Calculated properties

BEEF-vdW gives Cu substituting for Au in Ti3Co2Au3 (space group P-62m) (1 in 9) a near-Fermi-level density of states (DOS, window half-width ≈ 0.4 eV) of 0.757 states/eV per atom.
DFT-r2SCAN gives Cl2 Cs1 F1 Hg1 (space group P21/m, No. 11) an enthalpy of formation of -1.66 eV per atom.
DFT-HSE06 predicts that the neutral Te_{Pb} defect (site 1 of 5) in ordered PbSe0.75Te0.25 (space group C2/m, No. 12) (32-atom simulation cell) has a calculated largest gap near EF of 0.377 eV and a calculated E_gap (HOMO-LUMO) of 0.377 eV.
Measurements on Au (phase not stated) find a work function of 5.1 eV (typical value, very clean surface). DFT-r2SCAN gives the (11-20) surface of 2H-gold (7.1 Å thick film) (remark: doubtful) a work function Φ of 5.00 eV.
DFT-HSE06 gives the (110) surface of Ge1 Sc4 Te4 (space group C2/m, No. 12) (15.1 Å thick film) an E_vac − E_CBM of 4.17 eV.
DFT-r2SCAN gives the neutral B_{i} defect in Ru1 Y8 (space group P-62m, No. 189) (27-atom simulation cell) a displacement d_max of the most displaced host atom of 0.307 angstrom.
DFT-PBEsol gives the neutral Ge_{Te} defect (next to 3 Sb) in a sheet of GeSb2Te4 (GST124) (28-atom supercell, elemental reference states) an energy of formation of 1.20 eV.
r2SCAN-L predicts that a neutral Mn vacancy in Ta3Mn (space group Pm-3n) (32-atom cell) has a near-Fermi-level density of states (DOS, window half-width ≈ 0.4 eV) of 0.999 states/eV per atom.
r2SCAN+SOC predicts that a neutral In vacancy (site 2 of 2) in LaIn2BiSe4 (space group P2/m) (32-atom cell, from the pure elements) (remark: doubtful: it includes the strain energy of another functional's geometry) has an energy of formation of 0.49 eV.
mBEEF gives HfNbPtS6 (space group P3m1) a near-Fermi-level density of states (DOS, window half-width ≈ 0.4 eV) of 0.231 states/eV per atom.
PET-OMat-S (machine-learned potential) gives the neutral V_{Au} defect (next to 3 Au, 2 Mg and 7 Pd) in Au5 Mg2 Pd5 (space group C2/m, No. 12) (36-atom supercell, elemental reference states) an energy of formation of 1.31 eV.
DFT-PBEsol gives the (001) surface of Se1 Te1 (space group P212121, No. 19) (11.0 Å thick film) (remark: doubtful) a work function Φ of 4.79 eV.
r2SCAN+SOC predicts that the neutral As_{Ga} defect (site 4 of 4) in ordered GaP0.125As0.875 (space group Cmm2, No. 35) (32-atom supercell, elemental reference states) (remark: doubtful: it includes the strain energy of another functional's geometry) has an energy of formation of 2.51 eV.
PET-OMAD-S+D3(BJ) (machine-learned potential) gives Al2 Mg2 Se3 Te2 (space group C2/m, No. 12) a volume of 24.0 Å³/atom.
PET-OMat-S (machine-learned potential) predicts that Co2 Lu3 Mg3 Y1 (space group Pm, No. 6) has an enthalpy of formation of -0.17 eV per atom.
MS0 gives the (10-10) surface of Al2 Ga3 Y1 (space group P-3m1, No. 164) (15.7 Å thick film) a work function Φ of 4.17 eV.
DFT-r2SCAN gives a (001) surface slab of Bi1 Ir1 O4 (thickness ≈ 7 Å, indices referred to the ordered cell, P substituted for the outermost Bi) an E_vac − E_VBM of 7.28 eV.
DFT-r2SCAN gives the (10-10) surface of Mg2NiSi (space group P63/mmc) (10.6 Å film) an E_surf of 1.49 J/m².
EV93 gives In1 Ni1 O3 (space group R3c, No. 161) a magnetization M of 0.20 μB per atom.
HSEsol predicts that Cu1 S1 Sc1 Se1 (space group C2/m, No. 12) has a calculated min. direct gap of 1.804 eV.
r2SCAN+D3(BJ) predicts that the P_{As} defect in ordered InAs0.5Sb0.5 (space group I-42d, No. 122) (on 1 of 8 sublattice sites) has a calculated E_gap (HOMO-LUMO) of 0.035 eV.
AM05 gives the Ga_{Si} defect in anticotunnite magnesium silicide (on 1 of 16 sublattice sites) (remark: doubtful: it includes the strain energy of another functional's geometry) a ΔE_sub of 0.16 eV.
DFT-r2SCAN gives Cd4 Cs1 O2 Rb3 Se4 (space group P1, No. 1) a volume of 28.1 Å³/atom.
DFT-PBEsol predicts that the Fe_{Al} defect (next to 6 Al and 6 Co) in Al5 Co2 (space group P63/mmc, No. 194) (on 1 of 20 sublattice sites) has a near-Fermi-level density of states (DOS, window half-width ≈ 0.4 eV) of 0.400 states/eV per atom, a spin polarization P close to the Fermi level of -13.60 %, a net spin magnetization integrated over the cell of 2.988 Bohr magnetons and a maximum spin magnetic moment on a single atom of 2.069 Bohr magnetons.